DD-r²SCAN gives Sn on Si's site next to Zn on Si's site in diamond cubic Si (space group Fd-3m) (net spin 1 μB at charge -1 and 0 μB at charge -2) (remark: such values missed their lab check) a photoluminescence linewidth at 0 K for recombination of a valence-band hole with the defect in charge state -2 of 0.13 eV.